Task: estimate the hybrid DFT (HSE06) result for V_In in bixbyite In2O3 in Ia-3, no. 206 (charge +1, spin 1, on the In site with 6 O at a mean 2.19 Å, about C1 symmetry, nucleus: In with 5 O at 2.10 to 2.19 Å, 4.58 Å from the atom with the most spin, mean of 2 alike) (remark: a lower, rearranged state exists; the state is in doubt; the isotropic part lacks core polarization).
Answer: Fermi contact hyperfine parameter a of ¹¹⁵In -14.6 MHz and b(¹¹⁵In) (A∥ = a + 2b) 0.35 MHz